According to PBEsol+DMFT, the (100) facet of FePt (C2/m, No. 12) (d_slab = 4.3 Å) has a largest lasting moment of a d shell in the paramagnet of 2.793 μB and a largest instantaneous moment of a d shell of 2.949 μB.